We ran HSE06 on a Li-on-Ga substitution next to a Ge-on-Ga substitution in wurtzite gallium nitride (P6₃mc, No. 186) (charge +1, spin 1, about C1 symmetry, nucleus: Ga with 4 N at 1.92 to 1.96 Å, 1.94 Å from the atom with the most spin) and found that its CQ(⁶⁹Ga) is -13.2 MHz, its ηQ is 0.69, its spin density integrated over the atom's Voronoi cell is -0.006 electrons, its s-orbital spin population in the atom's PAW sphere is -0.006 electrons, its PAW-sphere p spin population of the atom is -0.010 electrons and its d-projected spin magnetization within the atom's PAW sphere is 0.009 electrons.
We ran r2SCAN on HSE06 geometries on a Sr-on-Ga substitution in β-gallium oxide (C2/m, No. 12) (charge 0, spin 1/2, on the Ga site with 6 O at a mean 2.00 Å, about C1 symmetry, nucleus: Ga with 4 O at 1.81 to 1.90 Å, 1.9 Å from the atom with the most spin) (remark: a lower, rearranged state exists) and found that its CQ(⁶⁹Ga) is 23.7 MHz and its spin density integrated over the atom's Voronoi cell is -0.004 electrons.